Computed values

- a-InGaO (In:Ga = 1:5), O atom (of a hydroxyl; neighbours Ga at 1.88 Å (which has 5 O), Ga at 1.95 Å (6 O); H at 1.004 Å; 1.0 Å from the defect) at interstitial H (charge -1; as a hydroxyl; nearest metals Ga at 2.3 Å, Ga at 2.4 Å, In at 2.6 Å, Ga at 2.8 Å and Ga at 3.0 Å): LAK ΔSCF on r2SCAN geometries (remark: a learned potential made the glass; metals trap two of the electrons, and in HSE06 such forms are almost never as stable as charge +1; without the cell's charged background, about 0.2 eV higher per unit of positive charge) XPS chemical shift ΔEb of the O 1s level relative to its mean in the defect-free film 0.67 eV